Computed values

MACE-MPA-0+D3(BJ) (machine-learned potential) run on CuAsSe2 (Pnma) finished: VRH shear modulus G = 20.08 GPa, VRH-averaged elastic modulus E = 53.08 GPa, polycrystalline Poisson's ratio ν (Hill average) = 0.322
r²SCAN run on HgZn4S4Se (Imm2) finished: a-axis lattice constant = 3.908 Å, b = 3.910 Å, cell length c = 27.97 Å, density ρ = 5.202 g cm⁻³, mean nearest-neighbor separation = 2.374 Å, shortest interatomic distance = 2.339 Å
PET-OMat-S (machine-learned potential) run on Ca2MnFe3C4 (C2) finished: ΔE_f = -0.17 eV atom⁻¹
MACE-MPA-0 (machine-learned potential) run on Ag7HgAl4 (P1), short dopant–dopant distance finished: defect pairing energy (negative when pairing is favourable) = 0.052 eV
HSE run on Cs4BeAsP (R3m) finished: mean atomic volume = 42.3 Å3/atom
DFT-LDA run on M-YTaO4 (C2/c), Mo substituting for Y, 1 in 8 (remark: doubtful: it includes the strain energy of another functional's geometry) finished: substitution energy E_sub = 7.98 eV
vdW-DF-C09 run on TiCoGe, (10-10)-oriented film, slab thickness of about 10 Å, indexed in the ordered cell, Co atoms nearest the surface replaced with Ni finished: density of states within about 0.2 eV of the Fermi energy = 1.022 states/eV per atom
MS-PBEl run on TaNb3Mn2Ru6 (I4mm) finished: net magnetic moment μ = 0.74 μ_B/atom
HSE run on IrIn (C2/m), (010) facet, 8.9 Å thick film finished: work function = 4.62 eV
r2SCAN+rVV10 run on Ti4SnC2Se (P-6m2) finished: density of states within about 0.2 eV of the Fermi energy = 0.426 states/eV per atom
GGA-PBEsol run on Li4NbSnF12 (C2/m) finished: mixing energy relative to Li2SnF6 and Li2NbF6 in the P-31m structure = 1.065 meV per atom
PET-OMat-S (machine-learned potential) run on MgSc5Se6 (C2/m) finished: ΔE_f = -1.49 eV atom⁻¹
SG4 run on hexagonal tantalum disilicide finished: density of states within about 0.4 eV of the Fermi energy = 0.303 states/eV per atom
GGA-PBEsol run on Ba4ZnHgAsP3 (P1) finished: CBM effective mass = 0.15 m_e
GAM run on TaMoN (P4/nmm) finished: density of states within about 0.4 eV of the Fermi energy = 0.279 states/eV per atom
r2SCAN+SOC run on Pd5ZnBi (P4/mmm) finished: density of states within about 0.4 eV of the Fermi energy = 0.527 states/eV per atom
GGA-PBEsol run on Ti6AsPO (Cm) finished: mean atomic volume = 13.8 Å3/atom
r2SCAN+D3(BJ) run on TaPt3Se8 (P-3m1), neutral Se vacancy (site 4 of 4), 36-atom cell finished: mean radial shift ⟨Δr⟩ of the defect's first neighbours (negative if inward) = -0.029 Å, maximum host-atom displacement Δr_max = 0.378 Å
vdW-DF-cx run on MgAu4CuAl2 (R-3m), (10-10) facet, 5.1 Å thick film (remark: doubtful: the cells may differ in a second way, such as a distortion that only some of them made, so their differences needn't come from the stated change) finished: density of states within about 0.2 eV of the Fermi energy = 0.325 states/eV per atom
MACE-MPA-0 (machine-learned potential) run on Ru2B3 (P63/mmc), scandium-on-ruthenium substitution (Sc_Ru), substitution level 1/16 finished: substitution energy E_sub = 0.19 eV
rMS-RPBEl run on Zn2V3O8 (C2/m), neutral vanadium-on-zinc antisite, 26-atom supercell finished: total magnetic moment per cell = 8.999 μB, largest single-site spin moment (m_max) = 1.387 μB
MS0 run on Mg2Zn3STe4 (R3m), (11-20) facet, 4.3 Å thick film finished: E_vac − E_VBM = 5.68 eV
HSE run on Cs2Ga2As2O (C2/m) finished: a-axis lattice constant = 12.31 Å, b = 4.123 Å, cell length c = 8.597 Å, density ρ = 5.024 g cm⁻³, mean nearest-neighbor separation = 2.453 Å, β (conventional cell) = 120.1 °
GGA-PBEsol run on copper diselenide (CuSe2), (10-10)-oriented film, around 10 Å in thickness finished: density of states within about 0.2 eV of the Fermi energy = 0.547 states/eV per atom